- AsP [P-3m1]: rVV10 mean density of states in a window of roughly ±0.4 eV centred on E_F 0.146 states/eV per atom